compound  system  method  remark  result
clean Si(001)-(2×1) modelled with a four-dimer supercell  reaction SiHCl3(g) → SiHCl2* + Cl* (dissociative adsorption; the two halves go to the two atoms of one dimer) at whichever two nearby dimer atoms give the lowest path (bare Si and bare Si), A = 1.18 nm² per surface cell  transition-state theory on rev-vdW-DF2//r²SCAN+rVV10  r2SCAN+rVV10 missed its lab check on barriers  log10 of the reaction rate per free site in s⁻¹ from the gas at 1 Torr and 400 °C 2.2; log10 of the reaction rate per free site in s⁻¹ from the gas at 1 Torr and 600 °C 2.0; log10 of the reaction rate per free site in s⁻¹ from the gas at 1 Torr and 800 °C 1.9; log10 of the reaction rate per free site in s⁻¹ from the gas at 1 Torr and 1000 °C 1.9; log10 of the rate constant in s⁻¹ from the adsorbed state at 400 °C 10.6; log10 of the rate constant in s⁻¹ from the adsorbed state at 600 °C 10.9
α-cristobalite SiO2(101) with 4.9 Q3 silanols (single Si-OH) per nm²  reaction O-HfCl3* + H2 → O-HfHCl2* + HCl (co-reactant's ligand exchange; following O-H* + HfCl4 → O-HfCl3* + HCl; the grafted Hf is bonded to one O and one OH of the surface), A = 1.63 nm² per surface cell  transition-state theory on HSE06-D3(BJ)//r²SCAN+rVV10  r2SCAN+rVV10 missed its lab check on barriers; the products lie above the transition state  log10 of the reaction rate per free site in s⁻¹ from the gas at 1 Torr and 100 °C -18.0; log10 of the reaction rate per free site in s⁻¹ from the gas at 1 Torr and 200 °C -13.5; log10 of the reaction rate per free site in s⁻¹ from the gas at 1 Torr and 300 °C -10.5; log10 of the reaction rate per free site in s⁻¹ from the gas at 1 Torr and 400 °C -8.5
H-passivated 4H-SiC(11-20)  reaction CH3(g) + H* → CH4(g) (abstraction by a radical) at a surface Si atom, A = 1.07 nm² per surface cell  transition-state theory on ωB97M-V//r²SCAN+rVV10 with a CCSD(T) cluster correction  r2SCAN+rVV10 missed its lab check on barriers  log10 of the reaction rate per free site in s⁻¹ from the gas at 1 Torr and 1100 °C 3.2; log10 of the reaction rate per free site in s⁻¹ from the gas at 1 Torr and 1350 °C 3.5; log10 of the reaction rate per free site in s⁻¹ from the gas at 1 Torr and 1600 °C 3.7
H-terminated Si(001)-(2×1)  reaction Si2H6(g) + H* → SiH3* + SiH4(g) (exchange with a surface group; the molecule's Si atom gives one of its own H atoms to the leaving group, and takes the surface's) at a surface Ge atom next to Si, A = 2.36 nm² per surface cell  transition-state theory on r²SCAN+rVV10  not checked against measurements; a higher saddle may lie on the way  log10 of the reaction rate per free site in s⁻¹ from the gas at 1 Torr and 400 °C -9.0; log10 of the reaction rate per free site in s⁻¹ from the gas at 1 Torr and 600 °C -6.2; log10 of the reaction rate per free site in s⁻¹ from the gas at 1 Torr and 800 °C -4.4; log10 of the reaction rate per free site in s⁻¹ from the gas at 1 Torr and 1000 °C -3.1; log10 of the rate constant in s⁻¹ from the adsorbed state at 400 °C -0.7; log10 of the rate constant in s⁻¹ from the adsorbed state at 600 °C 2.5
otherwise hydrogen-terminated Ge(110) surface  reaction AsH3(g) → AsH2* + H* (dissociative adsorption) at two bonded surface atoms (bare Ge and bare Ge), A = 1.36 nm² per surface cell  transition-state theory on rev-vdW-DF2//r²SCAN+rVV10  r2SCAN+rVV10 missed its lab check on barriers  log10 of the reaction rate per free site in s⁻¹ from the gas at 1 Torr and 300 °C 0.2; log10 of the reaction rate per free site in s⁻¹ from the gas at 1 Torr and 400 °C 0.6; log10 of the reaction rate per free site in s⁻¹ from the gas at 1 Torr and 500 °C 0.8; log10 of the rate constant in s⁻¹ from the adsorbed state at 300 °C 7.1; log10 of the rate constant in s⁻¹ from the adsorbed state at 400 °C 7.9; log10 of the rate constant in s⁻¹ from the adsorbed state at 500 °C 8.5